Computed values

We ran HSE06 on r2SCAN geometries on an O atom (bonded to 2 In and 1 Ga at 1.83 to 2.33 Å) in a-In-Ga-O (cation ratio In:Ga = 2:1) (defect-free, quenched sample 7) (remark: such values missed their lab check; a learned potential made the glass) and found that its nuclear quadrupole coupling constant C_Q of ¹⁷O is -3.39 MHz.
We ran HSE06 on r2SCAN geometries on an O atom (bonded to 2 Ga and 1 Zn; 3.34 Å from the defect) at interstitial H (charge -1; as a hydroxyl; nearest metals Zn at 2.4 Å, Ga at 2.5 Å, Ga at 2.6 Å, Zn at 2.7 Å and Ga at 3.0 Å) in amorphous Ga-Zn oxide (Ga:Zn = 1:1) (remark: such values missed their lab check; a learned potential made the glass; metals trap two of the electrons; includes a lasting rearrangement of the glass) and found that its nuclear quadrupole coupling constant C_Q of ¹⁷O is 4.66 MHz.
When an O atom (bonded to 3 Ga; 3.02 Å from the defect) at an O vacancy with one H 2.9 Å away (charge -1; as H on metal; the missing O was bonded to 3 Ga; the metals nearest to the vacant site are Ga at 1.6 Å, Ga at 1.6 Å, Ga at 2.1 Å, Ga at 3.4 Å and Ga at 3.4 Å) in a-Ga-Zn-O (cation ratio Ga:Zn = 5:1) is calculated with LAK on r2SCAN geometries (remark: such values missed their lab check; a learned potential made the glass; metals trap two of the electrons), the nuclear quadrupole coupling constant C_Q of ¹⁷O is 4.43 MHz.
When an O atom (bonded to 2 In and 2 Zn; 2.52 Å from the defect) at interstitial H (charge -1; as H on metal; nearest metals In at 1.8 Å, In at 2.1 Å, In at 2.4 Å, Zn at 3.0 Å and Zn at 3.1 Å) in a-In-Zn-O (cation ratio In:Zn = 2:1) is calculated with r2SCAN (remark: such values missed their lab check; a learned potential made the glass; usually not the lowest form at this charge), the nuclear quadrupole coupling constant C_Q of ¹⁷O is 3.60 MHz and the asymmetry parameter of the nuclear quadrupole interaction is 0.30.
We ran LAK on r2SCAN geometries on an O atom (bonded to 1 In and 2 Ga; 2.96 Å from the defect) at an O vacancy holding two H (charge +2; as one H on metal and a hydroxyl; the missing O was bonded to 2 In and 1 Ga; nearest metals Ga at 1.9 Å, In at 2.3 Å, In at 2.4 Å, In at 3.4 Å and Ga at 3.5 Å) in amorphous In-Ga oxide (In:Ga = 1:2) (remark: such values missed their lab check; a learned potential made the glass; includes a lasting rearrangement of the glass) and found that its nuclear quadrupole coupling constant C_Q of ¹⁷O is 5.25 MHz.
When an O atom (neighbours Ga at 1.93 Å (which has 5 O), Zn at 1.97 Å (4 O), Ga at 1.98 Å (4 O), Zn at 2.08 Å (4 O); 2.44 Å from the defect) at interstitial H (charge -1; as H on metal; nearest metals Zn at 1.7 Å, Ga at 1.7 Å, Ga at 2.8 Å, Ga at 3.0 Å and Ga at 3.4 Å) in amorphous Ga-Zn oxide (Ga:Zn = 2:1) is calculated with HSE06 on r2SCAN geometries (remark: such values missed their lab check; a learned potential made the glass; usually not the lowest form at this charge), the nuclear quadrupole coupling constant C_Q of ¹⁷O is 2.57 MHz and the asymmetry parameter of the nuclear quadrupole interaction is 0.57.
We ran HSE06 on r2SCAN geometries on an O atom (bonded to 1 Ga and 3 Zn at 1.88 to 2.20 Å) in amorphous Ga-Zn oxide (Ga:Zn = 1:2) (defect-free, quenched sample 3) (remark: such values missed their lab check; a learned potential made the glass) and found that its nuclear quadrupole coupling constant C_Q of ¹⁷O is 2.98 MHz.
We ran LAK on r2SCAN geometries on an O atom (bonded to 2 In and 1 Ga; 3.12 Å from the defect) at an O vacancy (charge 0; the missing O was bonded to 1 In and 2 Ga; nearest metals Ga at 1.5 Å, Ga at 1.7 Å, In at 2.3 Å, In at 3.5 Å and In at 3.6 Å) in a-In-Ga-O (cation ratio In:Ga = 1:1) (remark: such values missed their lab check; a learned potential made the glass) and found that its nuclear quadrupole coupling constant C_Q of ¹⁷O is 2.95 MHz.
When an O atom (bonded to 1 In, 2 Ga and 1 Zn at 1.92 to 2.28 Å) in amorphous In-Ga-Zn oxide (In:Ga:Zn = 1:4:1) (defect-free, quenched sample 7) is calculated with r2SCAN (remark: such values missed their lab check; a learned potential made the glass; the sign means little, as η is near 1), the nuclear quadrupole coupling constant C_Q of ¹⁷O is -2.25 MHz and the asymmetry parameter of the nuclear quadrupole interaction is 0.98.
We ran r2SCAN on an O atom (bonded to 4 Zn at 1.95 to 2.02 Å) (the lower in coupling of 2 such) in a-Ga-Zn-O (cation ratio Ga:Zn = 1:5) (defect-free, quenched sample 3) (remark: such values missed their lab check; a learned potential made the glass) and found that its nuclear quadrupole coupling constant C_Q of ¹⁷O is 2.12 MHz and its asymmetry parameter of the nuclear quadrupole interaction is 0.06.
When an O atom (bonded to 2 In and 1 Zn; 3.26 Å from the defect) at an O vacancy (charge 0; the missing O was bonded to 3 In; nearest metals In at 1.9 Å, In at 2.0 Å, In at 2.6 Å, Ga at 2.7 Å and Ga at 3.2 Å) in In-Ga-Zn oxide (amorphous, 2:1:3 metal atomic ratio) is calculated with HSE06 on r2SCAN geometries (remark: such values missed their lab check; a learned potential made the glass), the nuclear quadrupole coupling constant C_Q of ¹⁷O is 3.29 MHz.
We ran LAK on r2SCAN geometries on an O atom (of a hydroxyl; neighbours In at 2.14 Å (which has 5 O), In at 2.25 Å (5 O); H at 0.979 Å; 0.98 Å from the defect) at interstitial H (charge +1; as a hydroxyl; nearest metals In at 2.6 Å, In at 2.6 Å, In at 2.6 Å, Zn at 2.7 Å and Zn at 3.0 Å) in a-InGaZnO$_{4}$ cooled at a rate of 3 × 10¹² K/s (remark: such values missed their lab check; a learned potential made the glass) and found that its nuclear quadrupole coupling constant C_Q of ¹⁷O is -5.67 MHz and its asymmetry parameter of the nuclear quadrupole interaction is 0.42.
We ran HSE06 on r2SCAN geometries on an O atom (bonded to 1 In and 2 Ga; 2.34 Å from the defect) at an O vacancy (charge +2; the missing O was bonded to 1 In and 2 Ga; nearest metals Ga at 2.4 Å, Ga at 2.6 Å, In at 2.6 Å, In at 3.0 Å and Ga at 3.1 Å) in a-In-Ga-O (cation ratio In:Ga = 1:5) (remark: such values missed their lab check; a learned potential made the glass; includes a lasting rearrangement of the glass) and found that its nuclear quadrupole coupling constant C_Q of ¹⁷O is 6.84 MHz.
When an O atom (bonded to 2 Ga and 1 Zn; 3.32 Å from the defect) at interstitial H (charge +1; as a hydroxyl; nearest metals Ga at 2.4 Å, Ga at 2.6 Å, Ga at 2.6 Å, In at 2.6 Å and In at 2.9 Å) in amorphous In-Ga-Zn oxide (In:Ga:Zn = 3:2:1) is calculated with r2SCAN (remark: such values missed their lab check; a learned potential made the glass; the sign means little, as η is near 1), the nuclear quadrupole coupling constant C_Q of ¹⁷O is 4.85 MHz and the asymmetry parameter of the nuclear quadrupole interaction is 0.97.
We ran r2SCAN on an O atom (bonded to 2 In, 1 Ga and 1 Zn; 3.01 Å from the defect) at interstitial H (charge -1; as a hydroxyl; nearest metals Ga at 2.5 Å, Ga at 2.5 Å, In at 2.6 Å, In at 2.7 Å and In at 2.8 Å) in amorphous In-Ga-Zn oxide (In:Ga:Zn = 4:1:1) (remark: such values missed their lab check; a learned potential made the glass; the structure isn't a minimum in HSE06; metals trap two of the electrons, and in HSE06 such forms are almost never as stable as charge +1) and found that its nuclear quadrupole coupling constant C_Q of ¹⁷O is -0.92 MHz and its asymmetry parameter of the nuclear quadrupole interaction is 0.43.
We ran r2SCAN on an O atom (bonded to 4 Zn; 3.64 Å from the defect) at interstitial H (charge -1; as a hydroxyl; nearest metals Zn at 2.4 Å, Zn at 2.4 Å, Zn at 2.6 Å, Zn at 2.8 Å and In at 2.9 Å) in a-In-Zn-O (cation ratio In:Zn = 1:5) (remark: such values missed their lab check; a learned potential made the glass; it may ionize in a larger cell; metals trap two of the electrons, and in HSE06 such forms are almost never as stable as charge +1) and found that its nuclear quadrupole coupling constant C_Q of ¹⁷O is -3.88 MHz and its asymmetry parameter of the nuclear quadrupole interaction is 0.12.
When an O atom (bonded to 1 In and 3 Zn; to 2 In and 2 Zn without the defect; 2.94 Å from the defect) at interstitial H (charge +1; as a hydroxyl; nearest metals Zn at 2.4 Å, Zn at 2.4 Å, Zn at 2.5 Å, In at 2.7 Å and Zn at 2.8 Å) in In-Ga-Zn oxide (amorphous, 1:1:2 metal atomic ratio) is calculated with LAK on r2SCAN geometries (remark: such values missed their lab check; a learned potential made the glass; includes a lasting rearrangement of the glass), the nuclear quadrupole coupling constant C_Q of ¹⁷O is 3.54 MHz.
When an O atom (bonded to 4 In; 3.84 Å from the defect) at an O vacancy (charge +2; the missing O was bonded to 4 In; nearest metals In at 2.3 Å, In at 2.5 Å, In at 2.5 Å, In at 2.7 Å and In at 3.7 Å) in amorphous In2O3 is calculated with r2SCAN (remark: such values missed their lab check; a learned potential made the glass), the nuclear quadrupole coupling constant C_Q of ¹⁷O is 2.98 MHz and the asymmetry parameter of the nuclear quadrupole interaction is 0.66.
When an O atom (bonded to 2 In, 1 Ga and 1 Zn; 3.10 Å from the defect) at an O vacancy holding one H (charge +1; as H on metal; the missing O was bonded to 2 In and 2 Zn; nearest metals Zn at 1.7 Å, Zn at 1.8 Å, In at 2.5 Å, In at 2.7 Å and Zn at 3.6 Å) in amorphous In-Ga-Zn oxide (In:Ga:Zn = 3:1:1) is calculated with HSE06 on r2SCAN geometries (remark: such values missed their lab check; a learned potential made the glass), the nuclear quadrupole coupling constant C_Q of ¹⁷O is 2.88 MHz.
When an O atom (bonded to 1 In and 2 Ga at 1.81 to 2.20 Å) in amorphous In-Ga oxide (In:Ga = 3:1) (defect-free, quenched sample 5) is calculated with r2SCAN (remark: such values missed their lab check; a learned potential made the glass), the nuclear quadrupole coupling constant C_Q of ¹⁷O is 5.48 MHz and the asymmetry parameter of the nuclear quadrupole interaction is 0.62.
When an O atom (bonded to 3 Ga; 3.48 Å from the defect) at interstitial H (charge +1; as a hydroxyl; nearest metals Ga at 2.5 Å, Ga at 2.5 Å, Ga at 2.8 Å, Ga at 2.9 Å and Ga at 3.2 Å) in amorphous Ga$_{2}$O$_{3}$ is calculated with HSE06 on r2SCAN geometries (remark: such values missed their lab check; a learned potential made the glass; includes a lasting rearrangement of the glass), the nuclear quadrupole coupling constant C_Q of ¹⁷O is 6.31 MHz.
When an O atom (bonded to 1 In and 3 Zn; 3.92 Å from the defect) at interstitial H (charge -1; as a hydroxyl; nearest metals Zn at 2.5 Å, Zn at 2.5 Å, In at 2.7 Å, In at 2.9 Å and Zn at 3.0 Å) in amorphous In-Zn oxide (In:Zn = 1:2) is calculated with HSE06 on r2SCAN geometries (remark: such values missed their lab check; a learned potential made the glass; it may ionize in a larger cell; metals trap two of the electrons, and in HSE06 such forms are almost never as stable as charge +1; includes a lasting rearrangement of the glass; the sign means little, as η is near 1), the nuclear quadrupole coupling constant C_Q of ¹⁷O is -2.85 MHz.